Calculated properties

am-SiO₂ with 4.1 F per nm² of surface, etch step (*O)SiF3 + CF3(g) → *OCF3 + SiF3(g) (CF3• breaking the last Si-O back bond, from the O side; once the site has reacted with 1 HF), one Si at the site coordinated before the step to F at 1.56, 1.56 and 1.57 Å and O at 1.60 Å, 1.45 nm² simulation cell by RPBE//r2SCAN+rVV10 (remark: not checked against measurements; one patch of a glass that a learned potential made; one site of one small amorphous model; the surface is metastable, as it has a lower form) -> adsorption energy before reaction (negative if bound) 0.29 eV, net reaction energy including product desorption, relative to the separated reactants 1.27 eV, reaction energy from the separated reactants to the adsorbed products, before desorption 1.99 eV